Computed values

Calculations on diffusion of interstitial Ir in hexagonal NbN [P-6m2] with DFT (r2SCAN) yield a Q_Bader(Ir), lowest-energy state of -0.58 e, a μ(Ir) in the lowest-energy state of 0 Bohr magnetons, a defect-induced volume change upon relaxation, lowest-energy state of 25.6 Å³, a nearest iridium-nitrogen separation in the lowest-energy state of 1.92 angstrom and a nearest iridium-niobium separation in the lowest-energy state of 2.33 angstrom. Calculations on NH3 adsorbed on Mo(110) with a precoverage of 3.6 PF3 nm⁻² (A = 1.12 nm²) with rev-vdW-DF2 yield a Bader charge on the adsorbate (net) of 0.13 e, an adsorbate-induced work function change of -0.27 eV and a maximum harmonic vibrational wavenumber of the adsorbate of 3421 cm^-1. With DFT (LDA), we obtain for layered hexagonal (held flat) ZnO with Li on 4.17% of the cation sites and B on 4.17% of the cation sites (stress-free, one quasi-random Zn44Li2B2O48 cell) (remark: not checked against measurements) a unit-cell edge length a of 3.312 angstrom and a unit-cell edge c of 4.510 angstrom. With r²SCAN+rVV10, we obtain for the reaction 1/2 F2(g) → F(surface) on Au(111) + 3.4 F/nm² (adsorbed on the bare surface) (cell area 0.87 nm²) (remark: this method missed its lab check) a mean energy change of the reaction on going from zero to this coverage of -1.98 eV and a mean reaction energy between 1.1 nm⁻² and this coverage of -1.95 eV. With transition-state theory on HSE06-D3(BJ)//r²SCAN+rVV10 with a CCSD(T) cluster correction, we obtain for the reaction Si-H* + SiH3Me → Si-SiH2Me* + H2 (ligand exchange on a hydrogen-ended surface) on Si(100)-(2×1), with one H on each dimer atom (1.18 nm² cell) (remark: not checked against measurements; a lower path may exist) a base-10 logarithm of the forward reaction rate (s⁻¹ per vacant site) for the gaseous reactant at 1 Torr and 100 °C of -30.9, a base-10 logarithm of the forward reaction rate (s⁻¹ per vacant site) for the gaseous reactant at 1 Torr and 200 °C of -23.9, a base-10 logarithm of the forward reaction rate (s⁻¹ per vacant site) for the gaseous reactant at 1 Torr and 300 °C of -19.3, a base-10 logarithm of the forward reaction rate (s⁻¹ per vacant site) for the gaseous reactant at 1 Torr and 400 °C of -16.1, a log10 surface reaction rate constant (s⁻¹, from the adsorbed state, 100 °C) of -25.1 and a log10 surface reaction rate constant (s⁻¹, from the adsorbed state, 200 °C) of -17.3. With optB88-vdW//rev-vdW-DF2, we obtain for Hacac adsorbed on Ir(100) (Hacac: acetylacetone (enol)) (remark: the same calculation in rev-vdW-DF2 missed its lab check on binding energies) a Gibbs adsorption energy within the harmonic approximation at 200 °C and 10 Pa of -0.64 eV, a Gibbs adsorption energy within the harmonic approximation at 300 °C and 10 Pa of -0.32 eV and a Gibbs adsorption energy within the harmonic approximation at 400 °C and 10 Pa of 0.00 eV. With r²SCAN ΔSCF, we obtain for a Mo atom (bonded to 1 Ti at 2.59 Å, 10 Mo at 2.61 to 3.20 Å and 1 Si at 2.88 Å; bonded to the added Ti; in the electrode's outer plane) at Ti on Si's site (2.5 Å into the amorphous SiO2 from the electrode's outer plane) in a stack of Mo(110)–amorphous SiO2–Mo(110) junction with O added at an areal density of 1.8 nm⁻² (remark: atoms' shifts narrowly missed their lab check; one small model of the interface; the stack has a lower, rebuilt form; includes a wider rearrangement of the stack) a Mo 3d5/2 BE (vs. E_F, calibrated to one measured line) of 227.73 eV and a Mo 3d XPS chemical shift from the mean line of the electrode interior in the defect-free stack of -0.34 eV. Calculations on a substitutional Ir impurity at the Si site in zinc blende SiC (3C polytype, charge 0, spin 1/2, about Cs symmetry, nucleus: C with 3 Si at 1.87 to 1.91 Å and 1 Ir at 1.99 Å, 1.99 Å from the atom with the most spin, mean of 2 alike) with DD-PBE0 on HSE06 geometries (remark: probably depends on the cell's size) yield an isotropic ¹³C hyperfine coupling constant of -0.94 MHz, a ¹³C anisotropic hyperfine parameter b (A∥ = a + 2b) of 4.56 MHz and a Voronoi atomic spin population ρ of 0.048 electrons. Calculations on aqueous-phase scission of the aluminum–nitrogen bond in Al(NH2)2(NH3)-NHAl(NH2)2(NH3) (a molecular model for AlN) by H3PO4 (3 additional explicit water molecules, 1 M etchant, pathway in which the metal first binds the incoming group) with r²SCAN-D4/SMD//B3LYP-D4 (remark: this method missed its lab check; includes the metal's uptake of water; the metal may hold too few waters; forms with a further bridge, which can be much lower, were left out) yield a reactant-complex free energy at 25 °C, referenced to the free reactants of -349.8 kJ mol⁻¹, a relative Gibbs energy of TS1 (Al-O formation, 25 °C, separated reactants taken as zero) of -332.0 kJ mol⁻¹, a free energy at 25 °C of the intermediate with the bond unbroken and a new non-aqua ligand on the metal centre, relative to the isolated reactants of -395.8 kJ mol⁻¹, a Gibbs free energy of TS2 (Al–N bond cleavage) relative to the separated reactants at 25 °C of -336.3 kJ mol⁻¹ and a ΔG of the product complex vs. separated reactants (25 °C) of -434.4 kJ mol⁻¹. With LAK on r²SCAN geometries, we obtain for a Ga atom (bonded to 4 O and 1 H; to 4 O without the defect; 1.89 Å from the defect) at an O vacancy holding one H (charge +1; as H on metal; the missing O was bonded to 3 Ga; nearest metals Ga at 1.9 Å, Ga at 1.9 Å, Ga at 2.6 Å, In at 3.2 Å and Ga at 3.3 Å) in amorphous indium-gallium oxide (1:2 In:Ga) (remark: such values missed their lab check; a learned potential made the glass) a ⁷¹Ga C_Q of 30.1 MHz. With DFT (PBEsol), we obtain for the band of the symmetric C-H stretch of CH3 bonded to Si (2 modes per cell) at the reacting site after the step O-H* + SiMe3(OEt) → O-SiMe2(OEt)* + CH4 on amorphous SiO2 with 4.1 OH/nm² (simulation cell of 1.5 nm²) (remark: not checked against measurements; one small patch, and a learned potential made the glass; the product may have lower forms; rough, from few k-points) an in-plane IR intensity per cell (x + y) of 12 km/mol. With DFT (PBEsol), we obtain for Ti diffusion along the Σ7 (21-30)[0001] symmetric tilt grain boundary in hcp Ru (remark: the same calculation in r2SCAN missed its lab check; may depend on the cell's width) an E_m of the Ti interstitial/interstitialcy along [0001] of 1.68 eV and an E_m of the Ti interstitial/interstitialcy along [4-510] of 4.06 eV.